Simulation summary

Compound, Functional, Remark, Result
"hexagonal MgB₂(0001) on top of α-MoB(001), lattice match 2", r²SCAN+rVV10, -, work of separation 4.83 J/m²; d_min (film–substrate) 1.73 Å; work function difference (MgB₂ minus MoB) 1.37 eV
"Fm-3m Li2Te(110) on Fm-3m Li2S(110), fit 4", r²SCAN+rVV10, -, work of separation 0.402 J/m²; d_min (film–substrate) 2.44 Å; interfacial dipole energy 0.102 eV
hexagonal WN(10-10) on top of tetragonal Cu₂HgSiTe₄(001), r²SCAN+rVV10, this method failed a lab check: work of separation, work of separation 0.582 J/m²
Fm-3m ScS(100) on Fm-3m TiN(100), r²SCAN+rVV10, -, work of separation 1.03 J/m²; d_min (film–substrate) 2.22 Å; work function difference (ScS minus TiN) -0.125 eV
hexagonal AlN(0001)A on top of rhombohedral B₆As(0001), r²SCAN+rVV10, -, work of separation 2.80 J/m²; d_min (film–substrate) 1.38 Å; interfacial dipole energy 0.593 eV
tetragonal NbPd₃(001) on top of TiO₂(112) [I4₁/amd], r²SCAN+rVV10, this method failed a lab check: work of separation, work of separation 2.63 J/m²
cubic TiIr₃(100) on top of cubic SrSe(100), r²SCAN+rVV10, this method failed a lab check: work of separation, work of separation 1.59 J/m²
γ′-Cu₃Al(100) on top of trigonal PtS₂(0001), r²SCAN+rVV10, this method failed a lab check: work of separation, work of separation 1.15 J/m²
Fm-3m CoSi2(111) on P6/mmm NdGa2(0001), r²SCAN+rVV10, -, work of separation 2.81 J/m²; d_min (film–substrate) 2.80 Å; work function difference (CoSi₂ minus NdGa₂) 1.63 eV
cubic TiN(100) on top of hexagonal Ta₄AlC₃(0001), r²SCAN+rVV10, -, work of separation 2.78 J/m²; d_min (film–substrate) 2.25 Å; work function difference (TiN minus Ta₄AlC₃) -1.99 eV
cubic Ba₂MgWO₆(110) on top of cubic CdTe(110), r²SCAN+rVV10, -, work of separation 0.403 J/m²; d_min (film–substrate) 2.25 Å; interfacial dipole energy -0.729 eV
cubic BaO(100) on top of orthorhombic PtO₂(110), r²SCAN+rVV10, -, work of separation 1.52 J/m²; d_min (film–substrate) 1.99 Å; interfacial dipole energy -4.10 eV
cubic Li₃Sb(110) on top of half-Heusler YPtSb(110), r²SCAN+rVV10, -, work of separation 1.79 J/m²; d_min (film–substrate) 2.68 Å; interfacial dipole energy 0.137 eV
hexagonal MoN(11-20) on top of tetragonal TiSb₂(110), r²SCAN+rVV10, -, work of separation 3.07 J/m²; d_min (film–substrate) 1.90 Å; work function difference (MoN minus TiSb₂) -0.581 eV
pyrite-type CuS₂(110) on top of antifluorite K₂Te(110), r²SCAN+rVV10, this method failed a lab check: work of separation, work of separation 0.736 J/m²
tetragonal SnO₂(110) on top of rhombohedral CuInO₂(01-12), r²SCAN+rVV10, -, work of separation 1.02 J/m²; d_min (film–substrate) 2.15 Å; interfacial dipole energy 1.12 eV
"cubic ZnS(110) on top of tetragonal BaSrTi₂O₆(110) [perovskite (100)], lattice match 2", r²SCAN+rVV10, -, work of separation 0.593 J/m²; d_min (film–substrate) 2.04 Å; interfacial dipole energy 1.18 eV
"CaCu5-type ThIr₅(0001) on top of zinc-blende AlSb(100), lattice match 3", r²SCAN+rVV10, this method failed a lab check: work of separation, work of separation 3.71 J/m²
hexagonal NbN(10-11) on top of cubic ZnS(110), r²SCAN+rVV10, this method failed a lab check: work of separation, work of separation 2.24 J/m²
P4/nmm BaHfN2(001) on R3m GeTe(11-20), r²SCAN+rVV10, -, work of separation 0.511 J/m²; d_min (film–substrate) 3.60 Å; interfacial dipole energy -1.97 eV
trigonal NiTe₂(0001) on top of fluorite-type HgF₂(111), r²SCAN+rVV10, this method failed a lab check: work of separation, work of separation 0.827 J/m²
hexagonal NbN(10-10) on top of rhombohedral NaTlO₂(10-14), r²SCAN+rVV10, this method failed a lab check: work of separation, work of separation 0.934 J/m²
Fm-3m LiCl(100) on Fm-3m Rb2TeCl6(100), r²SCAN+rVV10, -, work of separation 0.162 J/m²; d_min (film–substrate) 2.50 Å; interfacial dipole energy 0.436 eV
Ir(001)/wolframite-structured MgWO₄(010) interface, r²SCAN+rVV10, this method failed a lab check: a work of adhesion's change between two substrates, work of separation 0.860 J/m²; work of adhesion (capped at twice the metal surface energy) 0.859 J/m²; wetting angle θ 139 deg
hexagonal Mg(0001) on top of bcc Cr(111), r²SCAN+rVV10, -, work of separation 2.34 J/m²; d_min (film–substrate) 2.60 Å; work function difference (Mg minus Cr) 0.115 eV
"cubic K₂O(111) on top of trigonal Sm₂O₂Se(01-11), lattice match 2", r²SCAN+rVV10, -, work of separation 0.459 J/m²; d_min (film–substrate) 2.13 Å; interfacial dipole energy -1.71 eV
Fm-3m Li2Se(111) on Cmc21 Ag5SbS4(110), r²SCAN+rVV10, -, work of separation 0.341 J/m²; d_min (film–substrate) 2.41 Å; interfacial dipole energy -0.618 eV
cubic SrF₂(111) on top of hexagonal CuI(10-10), r²SCAN+rVV10, -, work of separation 0.372 J/m²; d_min (film–substrate) 2.12 Å; interfacial dipole energy -0.759 eV
fcc Pd(100) on top of tetragonal YSi₂(001), r²SCAN+rVV10, -, work of separation 5.38 J/m²; d_min (film–substrate) 2.33 Å; work function difference (Pd minus YSi₂) 0.689 eV
hexagonal Ru(0001) on top of cubic RuAl(111), r²SCAN+rVV10, -, work of separation 4.75 J/m²; d_min (film–substrate) 2.39 Å; work function difference (Ru minus RuAl) 0.340 eV
cubic Li₂S(111) on top of cubic CaS(100), r²SCAN+rVV10, -, work of separation 0.417 J/m²; d_min (film–substrate) 2.48 Å; interfacial dipole energy -0.312 eV
"Pnma BaCl2(101) on Pnma PbCl2(101), fit 3", r²SCAN+rVV10, -, work of separation 0.843 J/m²; d_min (film–substrate) 2.89 Å; interfacial dipole energy 0.470 eV